diamond cubic Si (Fd-3m), Cl interstitial complexed with substitutional Se, charge 0, spin 1/2, about Cs symmetry, nucleus: Se with 3 Si at 2.41 to 2.47 Å and 1 Cl at 2.69 Å, part of the defect, 2.46 Å from the atom with the most spin by PBEsol on HSE06 geometries (remark: probably depends on the cell's size; sensitive to the k-mesh; the isotropic part lacks core polarization; in a test radical the isotropic part was over 25% off the all-electron value) => A_iso(⁷⁷Se) 284 MHz, uniaxial hyperfine parameter (A∥ − A_iso)/2 of selenium-77 21.1 MHz